DFT results

Calculations on monoclinic TiMnO4 [P2/c, No. 13] with DFT (r2SCAN) (remark: not the ground state) yield a calculated band gap Eg of 1.2 eV.